Computed values

- Al2O3 (#60), Ni_Al, sublattice concentration 1/16: DFT (PBEsol) net spin magnetic moment per cell 1 Bohr magnetons, maximum spin magnetic moment on a single atom 0.720 Bohr magnetons
- InNbO3 (R-3), sheet, 1 layer: DFT-LDA ionization potential 5.59 eV
- Bi2Sr3(11-20) surface (#164), slab thickness = 8.4 Å: HSEsol ionization potential 3.60 eV
- GeMoZr(001) surface (#62), slab thickness = 4.1 Å: r2SCAN meta-GGA mean nearest-neighbour distance 2.665 angstrom, vertical distance between the film's topmost and bottommost nuclei 2.591 angstrom, minimum distance between any two atoms 2.592 angstrom
- Nb3CrAl2C2 (P3m1), In substituting for Al (15-fold site), 1 in 8: HISS electronic density of states near the Fermi level (within about 0.4 eV) 0.276 states/eV per atom
- CdHg2SeTe2(100) surface (#36), slab thickness = 20.2 Å: HISS+SOC ionization potential 5.59 eV
- CuF6Si (#2), O_F (site 1 of 3), 4.17% O doping: RS-DDH theoretical maximum bandgap in the neighbourhood of the Fermi energy 4.876 eV, theoretical energy separation between the highest filled and lowest empty states 4.876 eV, net spin magnetic moment per cell 5 Bohr magnetons, maximum spin magnetic moment on a single atom 0.878 Bohr magnetons
- Mo4Ta5(101) surface (#139), slab thickness = 12.1 Å: r2SCAN meta-GGA γ_surf 3.22 J/m^2